Relaxed structures from a DFT study of interstitial H near the interface of pseudomorphic Al0.25Ga0.75As on GaAs(001)

They can include metastable forms and reference structures, such as a clean host or a free molecule. Learned potentials proposed many of the starting structures, and made any amorphous part.

A periodic cell (Al12As96Ga84H, charge +1), relaxed in HSE06:
193
Lattice="11.3359 0 0 0 11.3359 0 0 0 34.0223" pbc="T T T"
As 1.419 1.406 0.68
As 7.09 1.405 0.677
As 4.257 4.249 0.678
As 9.938 4.245 0.666
As 1.418 7.077 0.683
As 7.089 7.075 0.68
As 4.261 9.905 0.667
As 9.928 9.915 0.685
Ga 0.001 2.825 2.089
Ga 5.674 2.827 2.079
Ga 2.839 5.662 2.089
Ga 8.531 5.665 2.072
Ga 0.006 8.495 2.098
Ga 5.676 8.499 2.088
Ga 2.835 11.306 2.072
Ga 8.508 11.329 2.095
As 4.264 1.378 3.483
As 9.927 1.41 3.517
As 7.123 4.236 3.483
As 1.414 4.252 3.515
As 4.249 7.086 3.514
As 9.926 7.078 3.522
As 1.422 9.911 3.522
As 7.091 9.91 3.517
Ga 2.789 2.749 4.857
Ga 8.512 2.823 4.93
Ga 11.318 5.643 4.939
Ga 5.753 5.711 4.856
Ga 2.858 8.518 4.939
Ga 8.506 8.499 4.934
Ga 0.002 11.33 4.934
Ga 5.677 11.324 4.93
As 4.469 4.033 6.133
As 1.367 7.134 6.341
As 1.41 1.412 6.369
As 7.114 1.387 6.353
As 9.901 4.252 6.365
As 7.089 7.091 6.369
As 4.249 9.936 6.365
As 9.91 9.927 6.356
H 3.586 4.919 7.008
Ga 2.827 0.002 7.792
Ga 5.74 2.761 7.825
Ga 11.308 2.831 7.766
Ga 8.498 5.674 7.792
Ga 5.67 8.529 7.766
Ga 11.296 8.54 7.799
Ga 8.511 11.326 7.793
Ga 2.51 5.991 8.122
As 4.238 1.42 9.212
As 9.912 1.423 9.211
As 7.081 4.262 9.212
As 9.905 7.094 9.214
As 1.407 9.932 9.214
As 7.077 9.924 9.211
As 1.352 4.222 9.266
As 4.279 7.149 9.266
Ga 5.662 0.007 10.637
Ga 11.326 0.011 10.638
Ga 8.494 2.839 10.637
Ga 8.49 8.511 10.638
Ga 2.847 2.837 10.66
Ga 5.664 5.654 10.66
Ga 11.284 5.684 10.68
Ga 2.817 8.553 10.68
As 7.078 1.423 12.049
As 9.91 9.927 12.048
As 1.408 1.425 12.052
As 4.242 4.259 12.069
As 9.889 4.25 12.073
As 1.405 7.096 12.058
As 7.076 7.093 12.053
As 4.251 9.948 12.074
Ga 2.822 0.019 13.489
Ga 8.495 0.006 13.473
Ga 5.666 2.835 13.481
Ga 11.329 2.84 13.481
Ga 2.82 5.681 13.485
Ga 8.482 5.679 13.489
Ga 5.661 8.508 13.481
Ga 11.322 8.515 13.479
As 4.245 1.429 14.894
As 9.911 1.422 14.886
As 1.408 4.258 14.89
As 7.073 4.256 14.894
As 4.243 7.094 14.889
As 9.909 7.094 14.888
As 1.408 9.927 14.888
As 7.08 9.926 14.886
Ga 5.662 0.005 16.308
Ga 11.327 0.007 16.308
Ga 2.827 2.844 16.314
Ga 8.496 2.839 16.31
Ga 5.657 5.674 16.311
Ga 11.327 5.676 16.308
Ga 2.825 8.51 16.311
Ga 8.495 8.51 16.311
As 1.41 1.421 17.718
As 7.079 1.42 17.718
As 4.245 4.259 17.723
As 9.914 4.257 17.718
As 1.409 7.089 17.718
As 7.077 7.089 17.718
As 4.246 9.925 17.718
As 9.914 9.925 17.72
Ga 2.828 0.005 19.137
Ga 8.496 0.005 19.138
Ga 5.663 2.838 19.137
Ga 11.331 2.839 19.137
Ga 2.827 5.674 19.14
Ga 8.496 5.673 19.137
Ga 5.662 8.507 19.137
Ga 11.33 8.507 19.137
As 4.246 1.421 20.551
As 9.914 1.421 20.551
As 1.413 4.253 20.552
As 7.082 4.253 20.551
As 4.246 7.09 20.552
As 9.914 7.089 20.551
As 1.414 9.921 20.551
As 7.082 9.921 20.551
Al 5.664 0.003 21.96
Al 11.333 0.003 21.96
Ga 2.83 2.837 21.972
Ga 8.499 2.837 21.972
Al 5.664 5.671 21.96
Al 11.332 5.671 21.96
Ga 2.83 8.505 21.972
Ga 8.498 8.504 21.972
As 1.41 1.413 23.378
As 7.078 1.413 23.377
As 4.254 4.257 23.378
As 9.922 4.257 23.378
As 1.41 7.081 23.378
As 7.078 7.081 23.378
As 4.254 9.925 23.378
As 9.922 9.925 23.378
Ga 2.833 0 24.794
Ga 8.501 0 24.795
Ga 5.667 2.834 24.794
Ga 11.335 2.834 24.794
Ga 2.833 5.668 24.795
Ga 8.501 5.668 24.794
Ga 5.667 8.502 24.794
Ga 11.335 8.502 24.794
As 4.251 1.415 26.212
As 9.919 1.416 26.212
As 1.417 4.249 26.212
As 7.086 4.249 26.212
As 4.251 7.084 26.212
As 9.919 7.084 26.212
As 1.418 9.917 26.212
As 7.085 9.917 26.212
Ga 2.835 2.831 27.626
Ga 8.503 2.832 27.628
Al 0.001 5.666 27.618
Al 5.67 5.666 27.617
Ga 2.835 8.5 27.628
Ga 8.503 8.5 27.627
Al 0.001 11.334 27.618
Al 5.668 11.334 27.618
As 1.415 1.409 29.039
As 7.083 1.409 29.039
As 4.259 4.25 29.035
As 9.926 4.252 29.039
As 1.415 7.077 29.039
As 7.083 7.077 29.039
As 4.258 9.92 29.04
As 9.926 9.92 29.037
Ga 2.839 5.662 30.446
Ga 8.505 11.331 30.45
Ga 0.003 2.829 30.451
Ga 5.671 2.83 30.451
Ga 8.505 5.665 30.452
Ga 0.002 8.499 30.451
Ga 5.671 8.498 30.451
Ga 2.836 11.332 30.452
As 4.255 1.412 31.874
As 9.924 1.409 31.873
As 1.425 4.245 31.87
As 7.088 4.246 31.874
As 4.256 7.075 31.87
As 9.924 7.081 31.875
As 1.419 9.913 31.875
As 7.09 9.914 31.873
Ga 2.837 2.827 33.283
Ga 8.507 2.827 33.28
Al 0.011 5.664 33.272
Al 5.674 5.663 33.279
Ga 2.837 8.489 33.277
Ga 8.507 8.498 33.285
Al 0.003 11.329 33.281
Al 5.674 11.33 33.275

A periodic cell (Al12As96Ga84H, net moment 1 μB), relaxed in HSE06:
193
Lattice="11.3359 0 0 0 11.3359 0 0 0 34.0223" pbc="T T T"
As 1.423 1.401 0.682
As 7.095 1.399 0.679
As 4.263 4.245 0.687
As 9.963 4.236 0.656
As 1.422 7.072 0.69
As 7.095 7.071 0.682
As 4.271 9.882 0.657
As 9.932 9.913 0.689
Ga 0.016 2.825 2.106
Ga 5.682 2.82 2.096
Ga 2.844 5.657 2.108
Ga 8.555 5.657 2.059
Ga 0.008 8.493 2.113
Ga 5.676 8.485 2.106
Ga 2.844 11.283 2.059
Ga 8.511 11.326 2.108
As 4.261 1.349 3.461
As 9.933 1.409 3.523
As 1.424 4.249 3.535
As 7.152 4.24 3.46
As 4.252 7.077 3.535
As 9.927 7.073 3.524
As 1.428 9.911 3.524
As 7.091 9.904 3.522
Ga 2.827 2.735 4.856
Ga 8.513 2.827 4.937
Ga 5.765 5.673 4.855
Ga 8.505 8.491 4.946
Ga 0.009 11.332 4.946
Ga 5.674 11.323 4.937
Ga 11.334 5.665 4.961
Ga 2.836 8.503 4.961
As 4.574 3.927 6.044
As 1.415 1.424 6.372
As 7.127 1.374 6.354
As 9.908 4.254 6.37
As 1.351 7.149 6.377
As 7.076 7.085 6.371
As 4.247 9.929 6.37
As 9.911 9.926 6.36
H 3.574 4.929 6.994
Ga 2.826 0.005 7.792
Ga 5.746 2.754 7.801
Ga 11.325 2.849 7.792
Ga 8.495 5.675 7.792
Ga 5.652 8.511 7.792
Ga 11.296 8.541 7.8
Ga 8.517 11.32 7.786
Ga 2.625 5.876 7.993
As 4.234 1.434 9.209
As 9.906 1.43 9.21
As 7.066 4.267 9.209
As 9.897 7.101 9.218
As 1.4 9.94 9.218
As 7.071 9.931 9.21
As 1.339 4.265 9.278
As 4.235 7.162 9.279
Ga 5.65 0.014 10.63
Ga 11.321 0.022 10.634
Ga 2.819 2.858 10.638
Ga 8.486 2.85 10.631
Ga 5.642 5.681 10.638
Ga 8.478 8.515 10.634
Ga 11.274 5.686 10.678
Ga 2.814 8.562 10.678
As 7.07 1.43 12.046
As 9.903 9.933 12.047
As 1.402 1.436 12.053
As 4.234 4.266 12.058
As 9.873 4.262 12.082
As 1.395 7.105 12.058
As 7.064 7.098 12.053
As 4.238 9.964 12.082
Ga 2.816 0.034 13.488
Ga 8.487 0.013 13.465
Ga 5.655 2.845 13.47
Ga 11.318 2.849 13.472
Ga 2.813 5.687 13.471
Ga 8.466 5.685 13.488
Ga 5.651 8.518 13.472
Ga 11.316 8.52 13.474
As 4.238 1.441 14.898
As 9.903 1.428 14.886
As 1.402 4.265 14.887
As 7.06 4.261 14.898
As 4.235 7.099 14.887
As 9.9 7.1 14.889
As 1.401 9.935 14.889
As 7.073 9.932 14.886
Ga 5.656 0.012 16.302
Ga 11.32 0.013 16.304
Ga 8.488 2.845 16.304
Ga 2.82 2.854 16.311
Ga 5.646 5.681 16.308
Ga 11.321 5.682 16.301
Ga 2.818 8.516 16.303
Ga 8.488 8.516 16.306
As 1.404 1.427 17.718
As 7.073 1.425 17.72
As 4.237 4.266 17.727
As 9.909 4.262 17.717
As 1.404 7.094 17.718
As 7.071 7.094 17.718
As 4.241 9.93 17.717
As 9.908 9.93 17.721
Ga 2.824 0.009 19.132
Ga 8.492 0.009 19.136
Ga 5.658 2.843 19.134
Ga 11.325 2.844 19.134
Ga 2.82 5.68 19.138
Ga 8.491 5.677 19.132
Ga 5.657 8.511 19.134
Ga 11.326 8.511 19.134
As 4.243 1.423 20.551
As 9.912 1.424 20.552
As 1.409 4.257 20.553
As 7.079 4.256 20.552
As 4.243 7.093 20.553
As 9.911 7.091 20.551
As 1.411 9.925 20.551
As 7.078 9.924 20.552
Al 5.662 0.005 21.959
Al 11.33 0.005 21.959
Ga 2.828 2.839 21.97
Ga 8.496 2.839 21.97
Al 5.662 5.673 21.959
Al 11.329 5.673 21.96
Ga 2.828 8.508 21.971
Ga 8.496 8.507 21.97
As 1.41 1.414 23.378
As 7.078 1.414 23.378
As 4.253 4.258 23.378
As 9.921 4.257 23.378
As 1.41 7.082 23.378
As 7.077 7.082 23.378
As 4.253 9.925 23.378
As 9.921 9.926 23.378
Ga 2.832 0.001 24.794
Ga 8.5 0.001 24.796
Ga 5.667 2.835 24.795
Ga 11.334 2.835 24.796
Ga 2.832 5.669 24.796
Ga 8.501 5.669 24.794
Ga 5.666 8.503 24.796
Ga 11.334 8.503 24.795
As 4.252 1.413 26.211
As 9.92 1.416 26.213
As 1.419 4.248 26.214
As 7.088 4.248 26.211
As 4.252 7.083 26.214
As 9.92 7.083 26.212
As 1.419 9.917 26.212
As 7.086 9.916 26.214
Ga 2.837 2.828 27.629
Ga 8.505 2.832 27.632
Al 0.002 5.665 27.621
Al 5.673 5.665 27.619
Ga 2.836 8.5 27.632
Ga 8.504 8.498 27.63
Al 0.003 11.333 27.62
Al 5.67 11.333 27.622
As 1.419 1.405 29.04
As 7.085 1.407 29.039
As 4.266 4.245 29.033
As 9.929 4.251 29.041
As 1.418 7.075 29.039
As 7.087 7.074 29.04
As 4.26 9.918 29.041
As 9.93 9.917 29.036
Ga 2.846 5.655 30.444
Ga 0.007 2.827 30.457
Ga 5.675 2.826 30.459
Ga 8.509 5.662 30.46
Ga 0.005 8.496 30.457
Ga 5.674 8.494 30.457
Ga 2.839 11.329 30.461
Ga 8.509 11.328 30.452
As 4.26 1.408 31.879
As 9.928 1.404 31.871
As 1.436 4.241 31.867
As 7.094 4.241 31.879
As 4.261 7.065 31.866
As 9.928 7.079 31.878
As 1.424 9.909 31.878
As 7.096 9.91 31.871
Ga 2.843 2.824 33.296
Ga 8.515 2.82 33.29
Al 0.026 5.662 33.272
Al 5.678 5.658 33.288
Ga 2.841 8.474 33.28
Ga 8.51 8.497 33.295
Al 0.006 11.327 33.287
Al 5.68 11.322 33.282

A periodic cell (Al12As96Ga84H, net moment 1 μB), relaxed in HSE06:
193
Lattice="11.3359 0 0 0 11.3359 0 0 0 34.0223" pbc="T T T"
As 1.407 1.415 0.69
As 7.073 1.411 0.688
As 4.247 4.255 0.69
As 9.921 4.253 0.685
As 1.408 7.076 0.685
As 7.077 7.082 0.69
As 4.25 9.924 0.688
As 9.915 9.921 0.69
Ga 2.83 0.004 2.107
Ga 8.493 -0.001 2.108
Ga 5.658 2.831 2.106
Ga 11.328 2.834 2.111
Ga 2.828 5.67 2.111
Ga 8.504 5.668 2.101
Ga 5.662 8.505 2.108
Ga 11.329 8.494 2.101
As 4.242 1.42 3.531
As 9.91 1.414 3.524
As 7.087 4.248 3.508
As 1.411 4.251 3.528
As 4.248 7.088 3.524
As 9.913 7.084 3.527
As 1.413 9.911 3.508
As 7.077 9.92 3.529
Ga 5.66 0.002 4.946
Ga 8.485 2.829 4.937
Ga 5.679 5.666 4.922
Ga 11.331 5.667 4.943
Ga 2.832 8.513 4.937
Ga 8.495 8.502 4.946
Ga 11.332 11.319 4.922
Ga 2.823 2.838 4.954
As 1.391 1.398 6.342
As 4.264 4.271 6.342
As 7.07 1.421 6.368
As 9.886 4.263 6.352
As 1.399 7.111 6.353
As 7.073 7.088 6.358
As 4.24 9.928 6.368
As 9.909 9.924 6.359
Ga 11.254 2.788 7.735
Ga 2.874 5.743 7.735
Ga 2.821 0.013 7.787
Ga 5.649 2.841 7.787
Ga 8.483 5.677 7.784
Ga 5.665 8.511 7.779
Ga 11.32 8.514 7.785
Ga 8.486 11.332 7.779
H 2.546 3.114 8.13
As 1.591 4.071 9.027
As 4.262 1.399 9.219
As 9.892 1.404 9.215
As 7.079 4.248 9.204
As 4.257 7.105 9.215
As 9.919 7.078 9.197
As 1.413 9.918 9.204
As 7.092 9.905 9.204
Ga 8.489 2.833 10.633
Ga 0.01 5.651 10.603
Ga 5.668 5.665 10.621
Ga 2.828 8.508 10.633
Ga 8.507 8.49 10.622
Ga 5.681 11.317 10.618
Ga 11.333 11.33 10.621
Ga 2.879 2.782 10.708
As 7.081 1.407 12.047
As 9.921 4.244 12.039
As 1.418 7.076 12.039
As 7.085 7.078 12.042
As 4.254 9.916 12.047
As 9.919 9.912 12.041
As 1.401 1.397 12.069
As 4.265 4.261 12.069
Ga 5.676 2.826 13.475
Ga 11.325 2.832 13.472
Ga 2.829 5.673 13.472
Ga 8.502 5.66 13.459
Ga 0.001 8.495 13.459
Ga 5.667 8.495 13.461
Ga 2.835 11.321 13.474
Ga 8.502 11.33 13.461
As 4.249 1.412 14.883
As 9.915 1.41 14.885
As 1.415 4.246 14.882
As 7.089 4.246 14.887
As 4.252 7.083 14.885
As 9.918 7.079 14.876
As 1.416 9.908 14.887
As 7.085 9.913 14.878
Ga 2.832 2.83 16.3
Ga 8.502 2.828 16.304
Ga 5.667 5.662 16.298
Ga 11.333 5.664 16.296
Ga 2.834 8.495 16.304
Ga 8.502 8.496 16.296
Ga 0 11.331 16.298
Ga 5.668 11.33 16.296
As 1.414 1.412 17.716
As 7.081 1.41 17.716
As 4.25 4.247 17.716
As 9.92 4.248 17.716
As 1.414 7.077 17.716
As 7.083 7.079 17.713
As 4.252 9.916 17.715
As 9.918 9.914 17.713
Ga -0.001 2.83 19.132
Ga 5.666 2.829 19.131
Ga 2.832 5.662 19.132
Ga 8.5 5.664 19.131
Ga 5.668 8.497 19.13
Ga 11.334 8.497 19.131
Ga 2.833 11.332 19.131
Ga 8.5 11.33 19.131
As 9.916 1.413 20.549
As 7.083 4.246 20.549
As 4.249 7.081 20.549
As 1.416 9.914 20.549
As 4.248 1.413 20.551
As 1.416 4.246 20.552
As 9.916 7.081 20.55
As 7.084 9.914 20.55
Ga 2.832 2.83 21.971
Ga 8.5 2.83 21.969
Al 5.666 5.664 21.959
Al 11.334 5.664 21.959
Ga 2.832 8.498 21.969
Ga 8.5 8.498 21.97
Al 5.666 11.332 21.959
Al 11.334 11.332 21.959
As 1.409 1.409 23.379
As 7.078 1.409 23.379
As 4.253 4.252 23.379
As 9.921 4.252 23.379
As 1.41 7.077 23.379
As 7.077 7.077 23.379
As 4.253 9.92 23.379
As 9.921 9.92 23.379
Ga 5.665 2.83 24.797
Ga 11.333 2.831 24.797
Ga 2.831 5.665 24.797
Ga 8.499 5.664 24.797
Ga 5.665 8.499 24.797
Ga 11.333 8.498 24.797
Ga 2.831 11.332 24.797
Ga 8.499 11.333 24.797
As 4.247 1.414 26.216
As 9.915 1.415 26.216
As 1.414 4.248 26.216
As 7.082 4.248 26.215
As 4.247 7.083 26.216
As 9.915 7.082 26.216
As 1.414 9.915 26.215
As 7.082 9.916 26.216
Ga 2.83 2.831 27.636
Ga 8.498 2.831 27.636
Al 5.665 5.665 27.624
Al 11.332 5.665 27.625
Ga 2.83 8.499 27.636
Ga 8.498 8.499 27.635
Al 5.664 11.333 27.625
Al 11.332 11.333 27.624
As 1.408 1.409 29.044
As 7.076 1.411 29.045
As 4.252 4.254 29.044
As 9.919 4.253 29.045
As 1.408 7.079 29.045
As 7.076 7.078 29.044
As 4.251 9.921 29.045
As 9.92 9.921 29.044
Ga 5.664 2.833 30.463
Ga 11.331 2.83 30.462
Ga 2.831 5.666 30.462
Ga 8.497 5.666 30.463
Ga 5.664 8.499 30.463
Ga 11.332 8.5 30.463
Ga 2.829 11.334 30.463
Ga 8.498 11.334 30.463
As 4.245 1.417 31.882
As 9.914 1.415 31.883
As 1.413 4.248 31.878
As 7.08 4.25 31.883
As 4.247 7.084 31.883
As 9.914 7.084 31.881
As 1.412 9.918 31.883
As 7.08 9.917 31.88
Ga 2.828 2.834 33.3
Ga 8.496 2.832 33.301
Al 5.663 5.667 33.294
Al 11.333 5.664 33.287
Ga 2.829 8.502 33.301
Ga 8.496 8.501 33.299
Al 5.663 11.335 33.289
Al 11.331 11.335 33.294

A periodic cell (Al12As96Ga84H, charge -1), relaxed in HSE06:
193
Lattice="11.3359 0 0 0 11.3359 0 0 0 34.0223" pbc="T T T"
As 1.418 1.42 0.689
As 7.085 1.417 0.692
As 4.255 4.257 0.688
As 9.926 4.261 0.694
As 1.416 7.086 0.692
As 7.085 7.086 0.69
As 4.26 9.928 0.694
As 9.926 9.927 0.69
Ga 2.839 0.009 2.116
Ga 8.507 0.005 2.117
Ga 0.008 2.841 2.116
Ga 5.669 2.838 2.115
Ga 2.836 5.67 2.115
Ga 8.505 5.676 2.119
Ga 0.003 8.508 2.117
Ga 5.675 8.506 2.119
As 4.259 1.421 3.532
As 9.928 1.422 3.524
As 1.419 4.26 3.532
As 7.082 4.258 3.523
As 4.257 7.084 3.523
As 9.923 7.093 3.531
As 1.421 9.929 3.523
As 7.091 9.924 3.532
Ga 8.509 2.845 4.937
Ga 2.844 8.51 4.937
Ga 0.014 0.015 4.954
Ga 2.838 2.839 4.951
Ga 5.67 5.672 4.957
Ga 11.33 5.67 4.96
Ga 8.51 8.511 4.96
Ga 5.668 11.331 4.96
As 7.103 1.422 6.348
As 1.42 7.105 6.348
As 1.427 1.429 6.363
As 9.912 4.247 6.362
As 4.255 4.257 6.373
As 7.09 7.091 6.368
As 4.246 9.913 6.362
As 9.93 9.932 6.37
Ga 2.845 0.024 7.809
Ga 8.511 0.015 7.795
Ga 0.022 2.847 7.809
Ga 5.712 2.85 7.778
Ga 2.849 5.713 7.777
Ga 8.507 5.67 7.788
Ga 0.014 8.512 7.795
Ga 5.668 8.508 7.788
As 4.361 1.379 9.165
As 9.919 1.428 9.212
H 1.488 1.489 9.242
As 7.085 4.275 9.218
As 1.378 4.363 9.165
As 4.274 7.086 9.218
As 9.913 7.102 9.203
As 1.427 9.92 9.212
As 7.1 9.914 9.203
Ga 2.442 2.444 10.222
Ga 0.013 0.014 10.635
Ga 8.495 2.836 10.618
Ga 11.329 5.714 10.638
Ga 2.835 8.496 10.618
Ga 8.486 8.488 10.629
Ga 5.713 11.33 10.638
Ga 5.601 5.603 10.682
As 4.106 4.107 11.907
As 9.923 4.256 12.038
As 7.062 7.063 12.032
As 4.255 9.924 12.038
As 9.906 9.908 12.035
As 1.379 1.38 12.14
As 7.089 1.434 12.063
As 1.433 7.091 12.063
Ga 5.608 2.892 13.395
Ga 2.891 5.61 13.395
Ga 11.325 2.852 13.489
Ga 8.493 5.666 13.451
Ga 5.665 8.494 13.451
Ga 11.332 8.506 13.454
Ga 2.851 11.326 13.49
Ga 8.505 11.333 13.454
As 4.269 1.431 14.875
As 9.907 1.417 14.889
As 7.069 4.242 14.86
As 1.429 4.27 14.875
As 4.241 7.07 14.86
As 9.916 7.083 14.874
As 1.416 9.908 14.889
As 7.082 9.918 14.874
Ga 0.001 0.002 16.29
Ga 5.668 0.003 16.284
Ga 2.832 2.833 16.28
Ga 8.481 2.834 16.286
Ga 0.002 5.669 16.284
Ga 5.668 5.669 16.273
Ga 2.833 8.482 16.286
Ga 8.5 8.501 16.284
As 1.417 1.418 17.711
As 7.079 1.414 17.717
As 4.252 4.253 17.704
As 9.914 4.251 17.702
As 1.413 7.08 17.717
As 7.081 7.082 17.706
As 4.25 9.915 17.702
As 9.918 9.919 17.709
Ga 8.502 -0.001 19.123
Ga 5.662 2.836 19.121
Ga 11.332 2.836 19.117
Ga 2.835 5.663 19.121
Ga 8.501 5.668 19.117
Ga 5.667 8.502 19.117
Ga 11.334 8.503 19.123
Ga 2.834 11.333 19.117
As 4.248 1.416 20.546
As 9.919 1.418 20.546
As 1.415 4.249 20.546
As 7.084 4.252 20.545
As 4.25 7.085 20.545
As 9.916 7.085 20.546
As 1.417 9.92 20.546
As 7.083 9.918 20.546
Al 0 0.001 21.953
Al 5.667 0.001 21.952
Ga 2.831 2.833 21.962
Ga 8.501 2.835 21.96
Al -0.001 5.669 21.952
Al 5.668 5.669 21.952
Ga 2.834 8.502 21.96
Ga 8.501 8.502 21.961
As 1.412 1.413 23.378
As 7.08 1.413 23.375
As 4.255 4.256 23.375
As 9.923 4.256 23.376
As 1.412 7.081 23.375
As 7.08 7.081 23.377
As 4.255 9.924 23.376
As 9.923 9.924 23.375
Ga 2.835 0.001 24.794
Ga 8.502 0.001 24.793
Ga 0 2.836 24.794
Ga 5.668 2.836 24.792
Ga 2.834 5.669 24.792
Ga 8.502 5.669 24.793
Ga 0 8.503 24.793
Ga 5.668 8.504 24.793
As 4.252 1.419 26.215
As 9.919 1.419 26.215
As 1.418 4.253 26.215
As 7.085 4.252 26.214
As 4.251 7.087 26.214
As 9.919 7.087 26.215
As 1.418 9.92 26.215
As 7.086 9.921 26.215
Al 0.001 0.002 27.624
Al 5.67 0.003 27.624
Ga 2.835 2.837 27.635
Ga 8.503 2.836 27.634
Al 0.001 5.671 27.624
Al 5.669 5.67 27.624
Ga 2.835 8.504 27.634
Ga 8.503 8.505 27.635
As 1.414 1.415 29.044
As 7.082 1.415 29.044
As 4.257 4.259 29.045
As 9.925 4.258 29.044
As 1.414 7.083 29.044
As 7.082 7.083 29.044
As 4.257 9.926 29.044
As 9.925 9.927 29.045
Ga 2.836 0.003 30.465
Ga 8.504 0.004 30.466
Ga 0.002 2.838 30.465
Ga 5.671 2.837 30.466
Ga 2.836 5.672 30.466
Ga 8.504 5.671 30.466
Ga 0.003 8.506 30.466
Ga 5.67 8.505 30.466
As 4.254 1.419 31.882
As 9.921 1.422 31.884
As 1.418 4.255 31.882
As 7.088 4.254 31.884
As 4.253 7.089 31.884
As 9.921 7.089 31.883
As 1.42 9.923 31.884
As 7.087 9.923 31.883
Al 0.004 0.005 33.298
Al 5.671 0.004 33.298
Ga 2.837 2.838 33.303
Ga 8.506 2.839 33.309
Al 0.003 5.673 33.298
Al 5.67 5.672 33.298
Ga 2.838 8.507 33.309
Ga 8.505 8.507 33.306
